DFT results

Q: What does r2SCAN give for the Sr-Zn-Ga compound Sr5ZnGa4 (P4/mmm)?
A: The interband ε2 (3 eV) is 5.3 and the interband ε2 (5 eV) is 4.1.

Q: What does r2SCAN give for ordered Mg1.5Zn4.5Cu (Immm)?
A: The interband ε2 (0.5 eV) is 154, the interband ε2 (0.75 eV) is 99, the interband ε2 (1 eV) is 66, the interband ε2 (1.25 eV) is 34, the interband ε2 (1.5 eV) is 24 and the interband ε2 (2 eV) is 14.

Task: estimate the r2SCAN result for Ti5PdZn2 (I4/mmm).
Answer: interband ε2 (0.5 eV) 87, interband ε2 (0.75 eV) 56, interband ε2 (1 eV) 48, interband ε2 (1.25 eV) 37, interband ε2 (1.5 eV) 25 and interband ε2 (2 eV) 16

Task: estimate the r2SCAN result for ordered PdGe0.75Si0.25 (Pm).
Answer: interband ε2 (3 eV) 15 and interband ε2 (5 eV) 9.2

Q: What does r2SCAN give for the Ca-Au-Ga-Al compound CaAuGaAl (C2/m)?
A: The interband ε2 (3 eV) is 15 and the interband ε2 (5 eV) is 5.2.

Q: What does r2SCAN give for the cadmium rhenium oxide Cd2Re2O7 (Fd-3m)?
A: The interband ε2 (0.5 eV) is 22, the interband ε2 (0.75 eV) is 27, the interband ε2 (1 eV) is 19, the interband ε2 (1.25 eV) is 12, the interband ε2 (1.5 eV) is 8.7 and the interband ε2 (2 eV) is 2.4.

Q: What does r²SCAN+rVV10 give for the francium potassium telluride FrKTe4 (P4/mmm)?
A: The interband ε2 (3 eV) is 0.16 and the interband ε2 (5 eV) is 2.5.

Q: What does r2SCAN give for Ti4AlCN2 (P63/mmc)?
A: The interband ε2 (0.5 eV) is 36, the interband ε2 (0.75 eV) is 25, the interband ε2 (1 eV) is 34, the interband ε2 (1.25 eV) is 66, the interband ε2 (1.5 eV) is 25 and the interband ε2 (2 eV) is 22.